Calculated properties

With ωB97X-D3(BJ), we obtain for the reactant complex of the gas-phase ligand exchange Mo(CH2CHCH2)Cp(CO)2 + Al(CH3)3 → Mo(CH3)Cp(CO)2 + Al(CH2CHCH2)(CH3)2 (S = 0) a r(Mo–C) of the scissile bond of 2.18 Å, a MBO of the Mo–C bond that breaks in the reaction of 1.87, a r(Al–C) of the scissile bond of 1.96 Å, a MBO of the Al–C bond that breaks in the reaction of 1.07, a r(Mo–C) for the bond made in the reaction of 5.25 Å and a MBO(Mo–C) for the bond formed during the reaction of 0.00.